Calculated properties

orthorhombic FeNiB$_{2}$ (space group Pmc2$_{1}$), -0.8% [010] uniaxial strain by PBEsol => longest distance from B to its first shell of neighbours 2.155 Å, mean transverse strain 0.263 %
orthorhombic cobalt monoboride (space group Cmcm), -1.2% [100] uniaxial strain by PBE => longest distance from B to its first shell of neighbours 2.133 Å, mean transverse strain 0.390 %
Fe4CdB4Pb (space group Cmmm), at 4 GPa by PBE => longest distance from B to its first shell of neighbours 1.779 Å, change in volume -3.042 %
monoclinic FeCoB$_{2}$ (space group P2$_{1}$/m), +3% [100] uniaxial strain by PBE => longest distance from B to its first shell of neighbours 1.811 Å, mean transverse strain -0.968 %
monoclinic AlBP$_{2}$ (space group C2/m), +2% [010] uniaxial strain by rev-vdW-DF2 => longest distance from B to its first shell of neighbours 2.129 Å, mean transverse strain -0.309 %
orthorhombic Fe$_{3}$NiB$_{4}$ (space group Pmn2$_{1}$) by PBEsol => longest distance from B to its first shell of neighbours 1.800 Å
monoclinic Zn$_{4}$SbB$_{3}$O$_{10}$ (space group Cm), +3% [100] uniaxial strain by PBE => longest distance from B to its first shell of neighbours 1.398 Å, mean transverse strain -0.930 %
B27 iron monoboride, biaxial ε$_{∥}$ = +1%, (001) plane by PBE => longest distance from B to its first shell of neighbours 1.800 Å, strain normal to the (001) plane -0.734 %
orthorhombic WCr$_{2}$B$_{3}$ (space group Amm2), biaxial ε$_{∥}$ = -1%, (001) plane by PBEsol => longest distance from B to its first shell of neighbours 1.823 Å, strain normal to the (001) plane 0.714 %
GaAl2B3N6 (space group Amm2) by PBE+D3(BJ) => longest distance from B to its first shell of neighbours 1.673 Å
LaThW2B8 (space group Amm2) by r²SCAN => longest distance from B to its first shell of neighbours 1.989 Å
InB2AlP4 (space group Amm2), +1% uniaxial strain along [001] by PBEsol => longest distance from B to its first shell of neighbours 2.085 Å, mean transverse strain -0.302 %
β-tungsten monoboride by r²SCAN => longest distance from B to its first shell of neighbours 1.866 Å
orthorhombic InB$_{7}$P$_{8}$ (space group Pmm2), P = 3 GPa by r²SCAN+D3(BJ) => longest distance from B to its first shell of neighbours 1.937 Å, change in volume -7.811 %
B5N2P3 (space group Imm2), +2% biaxial strain in the (010) plane by PBE => longest distance from B to its first shell of neighbours 1.955 Å, strain normal to the (010) plane -0.506 %
AlB4N3As2 (space group Cm), at 3 GPa by r²SCAN+D3(BJ) => longest distance from B to its first shell of neighbours 1.511 Å, change in volume -7.782 %